Computed values

With RPBE//rev-vdW-DF2, we obtain for SiCl on Ru(0001) (remark: the same calculation in rev-vdW-DF2 missed its lab check) a reaction energy to form it from the gases SiH4, HCl and H2 of -2.10 eV.